First-principles data

A v_O⁰ center (site 1 of 3) in CaRuBi2O8 (P2/m) (24-atom cell, from the pure elements) was studied in LDA (remark: doubtful: it includes the strain energy of another functional's geometry), where its formation energy E_f equals 1.1 eV.
Sr4Pd8In3Ga (Fmm2) was studied in PET-OMat-S (machine-learned potential), where its compression modulus equals 45 GPa.